Simulation summary

Within DFT-r2SCAN, CdBeZn2Se2Te2 (Cmm2, orthorhombic) is found to have a mean atomic volume of 25.5 Å³ per atom.
Within WC, a two-dimensional crystal of BiSbSe2Te is found to have an electron affinity (EA) of 4.91 eV.
InGaO3 (R3c, rhombohedral) was studied in HSE06@PBE, where its theoretical band-gap energy equals 3.31 eV. Experiment gives InGaO3 (β-Ga2O3 type, C2/m) a band gap of 3.3 eV (approximate).
β-Sn3N4 (P63/m) was studied in DFT-PBE, where its mean atomic volume equals 17.2 Å³ per atom.
Within vdW-DF2, ZrTi5C2N2 (C2, monoclinic) is found to have a ΔHf of -1.13 eV per atom.
Within WC, rock-salt LuS (Fm-3m) is found to have a mean density of states in a window of roughly ±0.2 eV centred on EF of 0.428 states/eV per atom and an average band velocity magnitude at EF of 9.089 10⁵ m/s.
Within DFT-PBEsol, delta-TiCu (P4/mmm, tetragonal) (remark: without LO-TO splitting) is found to have an ω_max(Γ) of 246 cm-1.
Within DFT (LDA), HgCd3S4 (P3m1, trigonal) (remark: doubtful: the gap is so narrow that the bands may be inverted) is found to have an orientationally averaged effective hole mass (harmonic average) of 0.136 m0.